Simulation summary

DFT (PBEsol) predicts that monoclinic AgAu₃C₄N₄S₄ (Pm) has a mean distance from Ag to its nearest neighbour of 2.084 Å and a mean distance from Au to its nearest neighbour of 2.006 Å.